The (100) surface of HfPtGe2 (space group Pmn21) (7.6 Å film) was studied in PW91 (remark: doubtful: it includes the strain energy of another functional's geometry), where its surface energy equals 1.28 J/m2. Within revPBE, MoPt2-type VPt2(010) (space group Immm) (film thickness 9.6 Å) is found to have a density of states within about 0.2 eV of the Fermi level of 1.195 states/eV per atom.